DFT results

We ran r2SCAN+rVV10 on PCl3 adsorbed on Cl/Si₀.₅Ge₀.₅(100)-(2×1) (two Cl per dimer, one on each atom) (1.22 nm² supercell) (remark: one random arrangement of the alloy) and found that its d(P_ads–Cl_surf), shortest is 3.46 angstrom.